Calculated properties

| Crystal | Symmetry | System | Theory | Remark | Result |
|---|---|---|---|---|---|
| RbLaSiO$_{4}$ | P2$_{1}$2$_{1}$2$_{1}$ | temperature: 300 | Boltzmann equation in r²SCAN | - | average lattice thermal conductivity at room temperature (r2SCAN) 2.07 W m⁻¹ K⁻¹; lowest directional κ$_{L}$ at room temperature (r2SCAN, phonon BTE) 1.85 W m⁻¹ K⁻¹; max/min LTC anisotropy at room temperature (DFT-r2SCAN + BTE) 1.27; r2SCAN BTE mode-averaged phonon linewidth normalized by frequency at room temperature 2.20 %; off-diagonal fraction κ$_{OD}$/κ$_{L}$ at room temperature (BTE, r2SCAN) 15.00 % |
| PbReO4F | P-1 | - | r²SCAN+rVV10 | - | E$_{f}$ -1.9 eV atom⁻¹ |
| BaCaCdSb$_{2}$ | Cmc2$_{1}$ | - | r²SCAN+rVV10 | - | volume per atom 33 A^3/atom |
| RbZn$_{2}$Sb$_{2}$ | I4/mmm | - | DFT-r2SCAN | - | E$_{f}$ -0.3 eV atom⁻¹ |
| ordered Ga$_{0.625}$Al$_{0.375}$As | P$\bar{4}$ | - | HSEsol | - | ε$_{s}$ 12 |
| chalcopyrite ZnGeSb$_{2}$ | - | (213)-oriented surface | r²SCAN+rVV10 | may be polar | surface energy γ 0.8 J/m2 |
| HfSnS$_{3}$ | R$\bar{3}$ | - | r²SCAN with the gap of HSE06, with independent particles | - | film k at 193 nm 1.58; index of refraction of the film at 193 nm 1.93 |
| AgAlTe3 | Pnma | - | DFT-r2SCAN | - | E$_{f}$ -0.3 eV atom⁻¹ |
| PtTe | P63mc | - | r²SCAN+D4 | - | magnetic moment 0.0 μ_B/atom |
| Tm$_{5}$S$_{7}$ | C2/m | (311)-oriented surface | r²SCAN+rVV10 | - | vacuum work function 3.2 eV |
| MoSi$_{12}$As$_{6}$ | R$\bar{3}$ | no spin | DFT-r2SCAN | - | volume per atom 21 A^3/atom |
| A7 P | R-3m | - | isotropic Eliashberg theory in r²SCAN | - | superconducting transition temperature from isotropic Eliashberg theory 1.0 K |
| Re$_{6}$OsIr | P$\bar{3}$m1 | - | DFT-r2SCAN | - | E$_{f}$ -0.1 eV atom⁻¹ |
| Ge4Te3S | R3m | - | r²SCAN+rVV10 | - | E$_{f}$ -0.1 eV atom⁻¹ |
| CaMg$_{2}$Bi$_{2}$ | P$\bar{3}$m1 | - | G₀W₀@r²SCAN (with r²SCAN's spin-orbit coupling added) | - | calculated direct QP gap (G₀W₀+SOC) 0.94 eV; calculated E$_{g}$,dir − E$_{g}$ (G0W0+SOC) 0.00 eV |
| thallium bismuth ditelluride | R$\bar{3}$m | - | r²SCAN+rVV10 | - | minimum optical vibrational frequency 46 cm-1; max. Gamma-point phonon frequency (incl. LO/TO splitting) 130 cm-1 |
| SnTa4O11 | P2/c | temperature: 300 | Boltzmann equation in the hybrid HSE06 | - | average lattice thermal conductivity at room temperature from the Boltzmann transport equation (HSE06) 3.71 W m⁻¹ K⁻¹; HSE06 lattice thermal conductivity along the least conductive direction at room temperature 2.83 W m⁻¹ K⁻¹; lattice thermal conductivity anisotropy κ$_{max}$/κ$_{min}$ at room temperature (HSE06) 1.8; mean relative phonon linewidth at room temperature (HSE06) 2.5 %; wave-like tunneling fraction of κ$_{L}$ at room temperature from the Boltzmann transport equation with HSE06 15.34 % |
| PtTe$_{5}$ | P$\bar{3}$m1 | - | r²SCAN+rVV10 | - | principal plasma energy ratio ħω_p,mid/ħω_p,max 1; solar absorptance of a flat surface 29 %; light transmittance τ$_{v}$ of a layer of thickness 10 nm under daylight illumination 13 %; localized surface plasmon resonance quality factor −ε$_{1}$/ε$_{2}$ at 532 nm 0.62; reflectivity at 532 nm 71 %; reflectivity difference ΔR between polarisations at λ = 532 nm 3 points |
| LiCa$_{2}$Pd$_{3}$ | R$\bar{3}$m | (01$\bar{1}$2)-oriented surface | DFT-r2SCAN | - | vacuum work function 3.0 eV |
| 1T-niobium(IV) telluride | P$\bar{3}$m1 | - | vdW-DF-cx | - | E$_{f}$ -0.4 eV atom⁻¹ |
| Ag$_{2}$MgGeTe$_{4}$ | R$\bar{3}$m | - | r²SCAN+rVV10 | - | E$_{f}$ -0.2 eV atom⁻¹ |
| Co$_{2}$Zn | I4/mmm | - | DFT-r2SCAN | - | magnetic moment 1.2 μ_B/atom |
| Zn$_{2}$Si$_{5}$O$_{12}$ | P2$_{1}$2$_{1}$2$_{1}$ | - | DFT-r2SCAN | - | ε$_{s}$ 5 |
| Ti$_{9}$Ge$_{7}$ | P312 | - | DFT-PBEsol | - | volume per atom 16 A^3/atom |